Computed values

rev-vdW-DF2 + harmonic transition-state theory run on H out-diffusion at Si-terminated ZrSi2(021), axes c < a < b, the most weakly bound atom of an adsorbed layer of 9.8 H atoms/nm² (6 per cell), with the others left on the surface, from its most stable site up to 2.58 Å deep to that on the surface, no tunneling (remark: not checked against measurements) finished: log₁₀(k/s⁻¹) at 200 °C = 10.9, log₁₀(k/s⁻¹) at 300 °C = 11.3, log₁₀(k/s⁻¹) at 400 °C = 11.6
rev-vdW-DF2 + harmonic transition-state theory run on bulkward diffusion of C at Co(0001) (ferromagnetic), 2.1 × 10¹⁴ C atoms/cm², migration from the most favorable site no deeper than 2.15 Å to the most favorable one 2.15–4.3 Å deep (remark: this method missed its lab check; a lower route may have been missed) finished: log₁₀(k/s⁻¹) at 200 °C = -6.2, log₁₀(k/s⁻¹) at 300 °C = -2.8, log₁₀(k/s⁻¹) at 400 °C = -0.5
rev-vdW-DF2 + harmonic transition-state theory run on Cl in-diffusion at Si/Ti-terminated Ti5Si3(0001), 2.1 × 10¹⁴ Cl atoms/cm², migration from the most favorable site no deeper than 2.15 Å to the most favorable one 2.15–4.3 Å deep (remark: not checked against measurements; run without spin, though it may be magnetic) finished: log₁₀(k/s⁻¹) at 200 °C = -19.1, log₁₀(k/s⁻¹) at 300 °C = -13.6, log₁₀(k/s⁻¹) at 400 °C = -9.7
r2SCAN+rVV10 + harmonic transition-state theory on rescaled rev-vdW-DF2 geometries and vibrations run on inward diffusion of O at the Co/Si-terminated CoSi2(110) surface, 1.2 O atoms/nm², from its most stable site on the surface to that up to 2.15 Å deep (remark: not checked against measurements; a lower route may have been missed) finished: log₁₀(k/s⁻¹) at 200 °C = -25.6, log₁₀(k/s⁻¹) at 300 °C = -18.9, log₁₀(k/s⁻¹) at 400 °C = -14.2
rev-vdW-DF2 + harmonic transition-state theory run on out-diffusion of nitrogen at the (100) face of rhodium, surface coverage of 5.2 N atoms per nm², 3 per supercell, most weakly adsorbed atom going from its most favorable site no deeper than 2.15 Å to its most favorable surface site, the rest left on the surface (remark: not checked against measurements) finished: log₁₀(k/s⁻¹) at 200 °C = 11.8, log₁₀(k/s⁻¹) at 300 °C = 12.0, log₁₀(k/s⁻¹) at 400 °C = 12.2